Computed values

[r2SCAN+rVV10] hydroxylated hexagonal-phase La2O3 (0001) (OH coverage = 10.0 nm⁻²), reaction O-H* + La(iPrCp)3 → O-La(iPrCp)2* + iPrCpH (first ligand exchange), 1.20 nm² cell (remark: crowded by its periodic images): TS distance between the H and C atoms that become bonded = 1.31 Å, TS distance between the La and O atoms that become bonded = 2.45 Å, TS bond length of the O–H bond that is cleaved = 1.37 Å, length of the shortest of 5 scissile La–C bonds in the TS geometry = 3.59 Å, length of the longest of 5 scissile La–C bonds in the TS geometry = 5.78 Å, lower bound on the imaginary mode frequency at the first-order saddle point = 878 cm^-1